Computed values

Formula	System	Functional	Remark	Activation barrier (from the adsorbed state) [eV]	Transition-state energy (relative to the separated reactants) [eV]	Reverse barrier [eV]
a-SiO2 with 4.1 surface OH sites per nm²	etch step (*O)3Si(OH) + HCOOH(g) → (*O)2Si(OCHO)(OH) + *OH (HCOOH breaking the Si-O back bond), Si site, reactant r(Si-O) = 1.59, 1.62, 1.64, 1.65 Å, rupture of the 1.62 Å bond, A_cell = 1.45 nm²	RPBE//r²SCAN+rVV10	r2SCAN+rVV10 missed its lab check on barriers; one patch of a glass that a learned potential made; one site of one small amorphous model; the saddle may be that of another motion; the surface is metastable, as it has a lower form	1.53	1.23	0.09